formula & case & functional & remark & ²H C_Q magnitude (mean of 31 sites) [MHz] & smallest ²H NMR quadrupolar coupling magnitude C_Q in a set of 31 sites [MHz] & upper end of the range of ²H C_Q magnitudes at 31 sites [MHz] & 1σ width of the distribution of ²H quadrupolar coupling (C_Q) magnitudes over 31 sites [MHz] & mean ²H abs(C_Q), 7 sites bonded to 1 Ga and 1 Zn [MHz] & mean absolute value of C_Q(H-2) over the 3 sites bonded to 1 In [MHz] \\
\hline
melt-quenched amorphous InGaZnO$_4$ (quench rate 3 K/ps) & H on metal at interstitial H (charge -1) & r2SCAN meta-GGA & such values missed their lab check, which had only other elements; a learned potential made the glass; most sites include a lasting rearrangement of the glass; most sites probably have a lower form & 0.053 & 0.027 & 0.089 & 0.017 & 0.067 & 0.055 \\